PbGa4S7 (Pc); r2SCAN meta-GGA; average Bader charge of Pb 1.10 e; average Bader charge of Ga 1.31 e; average Bader charge of S -0.91 e